{"formula": "Sc4SbS3", "sg": "P63/mmc", "case": "neutral Sc vacancy (next to 6 S), 48-atom cell", "xc": "HSE06", "density of states within about 0.4 eV of the Fermi level [states/eV per atom]": 0.380}
{"formula": "cubic spinel CuRh2O4", "case": "neutral copper monovacancy (VCu), calculated in a cell of 28 atoms", "xc": "HSE06", "density of states within about 0.4 eV of the Fermi level [states/eV per atom]": 0.115, "spin polarisation near the Fermi level [%]": -72.99, "net spin moment of the cell [μB]": 5, "largest spin moment on one atom [μB]": 0.745}